C$_2$O$_2$N$_2$Br$_2$ [No. 14]
functional: r2SCAN+rVV10
shear modulus G: 5 GPa
Young's modulus E: 13 GPa

Ni$_7$InSi$_{16}$ [No. 225]
functional: DFT-r2SCAN
shear modulus G: 26 GPa
Young's modulus E: 73 GPa

Ti5VIr6 [Immm], (123) surface
functional: RPBE
energy of hydrogen adsorption with the revised Perdew–Burke–Ernzerhof (RPBE) functional: -0.62 eV
RPBE-calculated adsorption energy E$_{ads}$ for OH: -1.14 eV
RPBE adsorption energy of H relative to that of OH: 0.52 eV

TmAgS2 [I41md]
functional: DFT-HSE06
remark: 4f levels left out
calculated smallest valence-to-conduction band separation at the same k-point: 3.15 eV

scheelite-type ErVO$_4$
functional: derived from HSE06, and from the study of doping limits (r2SCAN, against HSE06's band edges)
energy difference between the n-type and p-type doping limits: 3.35 eV

ScPt$_2$Si [No. 62]
functional: DFT-r2SCAN
magnetization M: 0.0 Bohr magnetons per atom

Li2MgZnN2 [R3m]
functional: DFT-HSE06
heat of formation: -0.5 eV/atom

(11-20)-oriented Zn$_4$InGaO$_7$ surface [No. 194]
functional: DFT-r2SCAN
surface energy per unit area: 1.2 J/m2